Simulation summary

compound & symmetry & system & method & remark & result \\
\hline
Si2N2O & Cmc21 & Mn on Si's site, charge +1, spin 1, about C1 symmetry, nucleus: Si with 1 O at 1.61 Å and 3 N at 1.71 to 1.77 Å, 3.07 Å from the atom with the most spin, mean of 2 alike & HSE06 & the isotropic part lacks core polarization & isotropic ²⁹Si hyperfine coupling a -8.20 MHz; axial ²⁹Si hyperfine coupling b (A∥ = a + 2b) -1.08 MHz \\
amorphous In-Ga-Zn oxide (In:Ga:Zn = 1:4:1) & - & O atom (bonded to 3 Ga and 1 Zn; 3.49 Å from the defect) at an O vacancy holding two H (charge 0; as two H on metals; the missing O was bonded to 1 In, 1 Ga and 2 Zn; nearest metals Zn at 1.9 Å, Zn at 2.0 Å, In at 2.2 Å, Ga at 2.3 Å and Ga at 3.6 Å) & HSE06 on r²SCAN geometries & such values missed their lab check; a learned potential made the glass; includes a lasting rearrangement of the glass & quadrupole coupling C_Q of ¹⁷O -3.04 MHz \\
rutile TiO$_{2}$ & P4$_{2}$/mnm, no. 136 & Ru at the Ti position ($\mathrm{Ru_{Ti}}$), N↑ − N↓ equivalent to 3 μB at q = +1 and 2 μB at q = 0, higher-lying local minimum at q = +1 & HSE06 & depends on the cell's size & transition level above valence band (+1/0) 1.58 eV; transition level below conduction band (+1/0) 1.84 eV \\
amorphous In-Ga-Zn oxide (In:Ga:Zn = 2:1:3) & - & O atom (bonded to 4 Zn; 3.54 Å from the defect) at an O vacancy holding two H (charge +2; as one H on metal and a hydroxyl; the missing O was bonded to 3 In and 1 Zn; nearest metals In at 2.1 Å, In at 2.1 Å, Zn at 2.5 Å, In at 2.6 Å and Zn at 3.2 Å) & r2SCAN & such values missed their lab check; a learned potential made the glass; the sign means little, as η is near 1 & quadrupole coupling C_Q of ¹⁷O -1.63 MHz; field-gradient asymmetry η 0.98 \\
amorphous ternary oxide containing gallium and zinc in a mole ratio of 2 to 1 & - & Ga atom (bonded to 4 O; 3.54 Å from the defect) at an O vacancy with one H 2.0 Å away (charge -1; as H on metal; the missing O was bonded to 2 Ga and 2 Zn; the metals nearest to the vacant site are Ga at 1.5 Å, Zn at 1.6 Å, Ga at 2.0 Å, Zn at 2.7 Å and Zn at 2.8 Å) & r2SCAN & such values missed their lab check; a learned potential made the glass; metals trap two of the electrons; the sign means little, as η is near 1 & quadrupole coupling C_Q of ⁷¹Ga -12.0 MHz; field-gradient asymmetry η 0.95 \\
elementary step RhCl(CO)$_{2}$* → Rh(CO)$_{2}$* + Cl* on Zn-covered Rh(111) with 15.9 preadsorbed Zn atoms per nm² & - & 1.01 nm² surface supercell & harmonic transition-state theory on r²SCAN+rVV10//rev-vdW-DF2 & the same calculation in rev-vdW-DF2 missed its lab check on clean surfaces' barriers; it may split as it lands; the slab's lower magnetic state isn't used; may be too fast, as any rise to the separated fragments isn't counted & log10 of the forward rate constant in s⁻¹ (200 °C) 12.4; log10 of the forward rate constant in s⁻¹ (300 °C) 12.4; log10 of the forward rate constant in s⁻¹ (400 °C) 12.4 \\
amorphous HfO2 with 6.7 OH per nm² & - & surface Hf atom (bonded to 6 O and H; 3.8 Å below the adsorbate-free surface's top heavy atom; one of 2 alike) beside intact adsorbed BH3, coverage 0.84 per nm² & HSE06 ΔSCF on r²SCAN+rVV10 geometries & its lab check passed, but had no case like this; one small patch, and a learned potential made the glass; its calibration, in a metal, may not carry over; less sure for a transition metal in a compound & core-level Hf 4f7/2 binding energy (from the vacuum level of the adsorbate-free surface, calibrated to one measured line) 20.50 eV \\
TiSi & Pnma, no. 62 & V_Si–P complex, P adjacent to 2 Si and 7 Ti & r2SCAN & - & Bader charge of P -1.75 e; Bader volume of P 19.6 Å³ \\
amorphous indium gallium zinc oxide with an atomic ratio of In:Ga:Zn = 2:3:1 & - & O atom (neighbours Ga at 1.79 Å (which has 4 O), In at 2.09 Å (6 O); 3.47 Å from the defect) at an O vacancy (charge +2; the missing O was bonded to 1 In, 1 Ga and 1 Zn; nearest metals In at 2.8 Å, Zn at 2.9 Å, Ga at 3.1 Å, In at 3.3 Å and Ga at 3.5 Å) & LAK with a full core hole on r²SCAN geometries & such values missed their lab check; a learned potential made the glass; includes a lasting rearrangement of the glass & shift of the onset of the O K-edge absorption (relative to the same atom without the defect) -0.11 eV; shift of the centroid of the O K-edge absorption (relative to the same atom without the defect) 0.23 eV \\
Cu & Fm-3m & Ta-S pair (Ta on Cu's site and S on Cu's site), 108-site supercell, 4.56 Å apart, on lattice sites 4.37 Å apart, sharing 2 host neighbours & r2SCAN & this method missed its lab check on indium's pairs in Cu and Ag; the interaction reaches far, so further shells and periodic images may matter & binding energy (positive if they attract) 0.058 eV \\
Al3Zr & I4/mmm & free-standing 1.22 nm thick (101) film, D023 structure, 25 atomic layers, both faces Al-terminated and cut 0.49 Å above the next Al layer, 300 K, current along [1-1-1] & PBEsol + non-self-consistent spin-orbit coupling on rescaled r²SCAN geometries & not checked against measurements & ballistic conductance per width (Fermi level shifted by -0.2 eV) 4.53 G₀/nm; ballistic conductance per width (Fermi level shifted by -0.1 eV) 4.47 G₀/nm; ballistic conductance per width (Fermi level shifted by +0.1 eV) 4.07 G₀/nm; ballistic conductance per width (Fermi level shifted by +0.2 eV) 3.90 G₀/nm \\
glassy Ga$_{2}$O$_{3}$ & - & O atom (bonded to 3 Ga; 3.00 Å from the defect) at interstitial H (charge -1; as a hydroxyl; nearest metals Ga at 2.4 Å, Ga at 2.4 Å, Ga at 2.9 Å, Ga at 3.3 Å and Ga at 3.4 Å) & LAK on r²SCAN geometries & such values missed their lab check; a learned potential made the glass; metals trap two of the electrons; includes a lasting rearrangement of the glass & quadrupole coupling C_Q of ¹⁷O 3.98 MHz \\
SiH$_{3}$N(CH$_{3}$)$_{2}$* → SiH$_{2}$N(CH$_{3}$)$_{2}$* + H* step on Si-terminated CoSi$_{2}$(111) at a 1,4-diisopropyl-1,4-diazabutadiene (iPr-dad) precoverage of 0.7 nm⁻² & - & 1.49 nm² cell, iPr-dad: 1,4-diisopropyl-1,4-diazabutadiene & optB88-vdW//rev-vdW-DF2 & the same calculation in rev-vdW-DF2 missed its lab check on clean surfaces' barriers; the clean surface was searched harder than the layer; the saddle is mainly another motion than the bond's breaking; the clean surface's cell may differ in width; the clean surface's value is doubtful & energy of the transition state less that on the clean surface, both relative to the gas 0.07 eV \\
otherwise adsorbate-free Ge(001)-(2×1) & - & reaction Ga(CH3)2* → GaCH3* + CH3* (decomposition of an adsorbed fragment; the group's CH3 moves to a surface Ge atom that is three or more bonds from its site, and its Ga atom bonds to a surface Ge atom that is two bonds from its site) at the two atoms of one dimer (Ge-Ga(CH3)2 and Ge-CH3), surface cell area 2.56 nm² & r²SCAN+rVV10 & - & C-Ge distance at the transition state (a bond that the reaction forms) 2.30 Å; Ga-Ge distance at the transition state (a bond that the reaction forms) 3.97 Å; Ga-C distance at the transition state (a bond that the reaction breaks) 2.24 Å; lower bound on the transition state's imaginary frequency 300 cm-1 \\
Al(CH$_{3}$)$_{3}$Br(ads) → Al(CH$_{3}$)$_{3}$(ads) + Br(ads) on Al$_{3}$Ta(110) (Al termination, C precoverage 8.6 nm⁻²) & - & 1.4 nm² surface supercell & rev-vdW-DF2 & this method missed its lab check on clean surfaces' barriers; the surface itself rearranges; the layer rearranges into a lower form than its reference; the layer has a lower arrangement that the search missed; counts from the reactant's rearranged layer; may include a further rebuilding of the surface & activation barrier from the adsorbed reactant 0.64 eV \\
bare 4H-SiC(11-20) & - & surface Si atom (bonded to 3 C, and to Br of the adsorbate; level with the adsorbate-free surface's top heavy atom) beside reacted HBr (split into Br (on Si) and H (on C)), adsorbate coverage of 0.93 per nm² & r²SCAN ΔSCF on r²SCAN+rVV10 geometries & its lab check passed, but had no case like this; other products may be lower & core-level Si 2p3/2 binding energy (from the vacuum level of the adsorbate-free surface, calibrated to one measured line) 105.56 eV; core-level Si 2p3/2 binding-energy shift (relative to the substrate's own line) 0.02 eV; initial-state part of the Si 2p3/2 shift (relative to the substrate's own line) -0.11 eV; final-state (screening) part of the Si 2p3/2 shift (relative to the substrate's own line) 0.13 eV \\
bare, unpassivated (-111) surface of the monoclinic polymorph of ZrO$_{2}$ & - & O atom (bonded to C, and to Zr of the surface) of intact adsorbed acetone, adsorbate coverage of 0.75 per nm² & r²SCAN ΔSCF on r²SCAN+rVV10 geometries & not checked against measurements; a bond of the surface opens & core-level O 1s binding-energy shift (relative to O bonded to C in gaseous acetone) -2.11 eV; initial-state part of the O 1s shift (relative to O bonded to C in gaseous acetone) -0.01 eV; final-state (screening) part of the O 1s shift (relative to O bonded to C in gaseous acetone) -2.10 eV \\
SnO$_{2}$(110) (rutile), hydroxylated, with 4.7 terminal OH/nm² and 4.7 bridging OH/nm² & - & Al atom (in C2H6Al; bonded to 2 C, and to 2 O of the surface) of the adsorbed product of the step O-H* + AlMe3 → O-AlMe2* + CH4, adsorbate coverage of 0.78 per nm² & r²SCAN ΔSCF on r²SCAN+rVV10 geometries & its lab check passed, but had no case like this; its calibration, in a metal, may not carry over; the product may have lower forms & core-level Al 2p3/2 binding energy (from the vacuum level of the adsorbate-free surface, calibrated to one measured line) 78.22 eV \\
ZrO$_{2}$:Lu (Pca2₁, 6.25% cation-site substitution, 1.56% of O sites vacant for charge balance) & - & ε = 0% (biaxial), (111) film, Zr$_{30}$Lu$_{2}$O$_{63}$ SQS supercell, uniform P reversal along the tetragonal-mediated path & r²SCAN+rVV10 & this method missed its lab check; real films switch at far lower fields & intrinsic coercive field from the path's steepest slope (forward) 7.9 MV/cm; intrinsic coercive field from the path's steepest slope (backward) 7.0 MV/cm \\
amorphous Ga-Zn oxide (Ga:Zn = 1:5) & - & O atom (bonded to 1 Ga and 3 Zn at 1.87 to 2.09 Å), defect-free, quenched sample 6 & r²SCAN with semicore states & such values missed their lab check; a learned potential made the glass; the sign means little, as η is near 1 & quadrupole coupling C_Q of ¹⁷O -3.15 MHz \\
Pd2Si & P-62m & Fe2P-type structure, in shear on (11-20) along [0001], other stresses relaxed & r2SCAN & not checked against measurements & engineering shear strain at the peak stress 15.1 % \\
Ag adatom at a close-packed Ir(100) step & - & - & transition-state theory on r²SCAN+rVV10 & this method missed its lab check on barriers & rate per path of hopping along the step's foot (25 °C) 6.8e+06 s⁻¹; rate per path of hopping along the step's foot (100 °C) 9.2e+07 s⁻¹; rate per path of hopping along the step's foot (250 °C) 1.8e+09 s⁻¹; rate per path of hopping along the step's foot (400 °C) 9.3e+09 s⁻¹ \\
amorphous SiO$_{2}$ terminated with 2.1 OSiMe3 and 2.1 OH per nm² & - & Cl atom (bonded to Hf; Cl-Hf 2.40 Å; one of 2 alike) of intact adsorbed HfCl4, adsorbate coverage of 0.69 per nm² & HSE06 ΔSCF on r²SCAN+rVV10 geometries & not checked against measurements; one small patch, and a learned potential made the glass; the surface is metastable, as it has a lower form & core-level Cl 2p3/2 binding-energy shift (relative to Cl bonded to Hf in gaseous HfCl4) -3.01 eV \\
HfZrO$_{4}$ & Pc, no. 7 & F at the O position adjacent to Y at the Zr position ($\mathrm{F_{O}}$–$\mathrm{Y_{Zr}}$), polar orthorhombic phase, Hf and Zr in alternate (001) planes, charge 0, on the O site with 2 Zr at 2.04 to 2.16 Å and 1 Hf at 2.13 Å, atom: Hf with 6 O at 2.03 to 2.25 Å and 1 F at 2.17 Å, 2.2 Å from the defect & HSE06 ΔSCF on r²SCAN geometries & such values missed their lab check, which had only other elements; the frozen core may make Hf's shifts 10 to 20% too large & core-level Hf 4f binding-energy shift (relative to the perfect crystal) 0.20 eV \\